Within LDA (VWN), VHfS₄ (space group P2/m) is found to have a magnetization M of 0.2 μB per atom.

Within DFT (PBE), the (001) surface of IrCo4 (space group C2/m) (10.7 Å film) is found to have a magnetization M of 1.5 μB per atom.